DFT results

Crystal; Symmetry; Functional; Result
Sr6Bi2AsP; P21/c; r2SCAN+rVV10; "E_above_hull 4 meV/atom; E_coh 3.56 eV atom⁻¹; D_calc 4.64 g/cc; energy of formation including the spin-orbit interaction -1.216 eV atom⁻¹"
InMo2Ti3; P4/mmm; DFT-r2SCAN; "imaginary part of the interband dielectric function at 0.5 eV 60; imaginary part of the interband dielectric function at 0.75 eV 35; imaginary part of the interband dielectric function at 1 eV 30; imaginary part of the interband dielectric function at 1.25 eV 27; imaginary part of the interband dielectric function at 1.5 eV 27; imaginary part of the interband dielectric function at 2 eV 23"
CdNaSbS3; C2/c; DFT-r2SCAN; C46 0.1 GPa
CdH10C8O12; P-1; r2SCAN+rVV10 shifted to the HSE06 gap; "589 nm refractive index along an indicatrix axis inclined at 43° to b 1.48; n at 589 nm along the indicatrix axis 13° from the crystallographic c axis 1.95; refractive index at 589 nm in a direction 44° from the a axis 1.98"
NbFeF6; P-1; r2SCAN+U; electron effective mass 9.60 m₀
OsVTa6; I4/mmm; DFT-r2SCAN; "bare plasma frequency ωpl 5.55 eV; vF,rms 5.14 ×10⁵ m/s; resistivity–mean free path product (ρλ) 8.76 ×10⁻¹⁶ Ω m²; lowest plasma frequency ωp 4.22 eV; max. plasma freq. 6.11 eV; ρ0λ along the best axis 7.21 ×10⁻¹⁶ Ω m²"
Zn2Ag5Mg5; R-3m; DFT-r2SCAN; mean atomic volume 18.1 Å³ per atom
BaHgPaBr6; P-31c; r2SCAN+rVV10; mean atomic volume 42.0 Å³ per atom